First-principles data

Task: estimate the PET-MAD, on structures that it relaxed and DFT didn't result for the (010) surface of Mn2Co3Al [Cmmm] (remark: on the MnCo side of (010), with the saddle 1.10 eV below the gas).
Answer: barrier to splitting gaseous N2 by a learned potential, which relaxed the structures 0.00 eV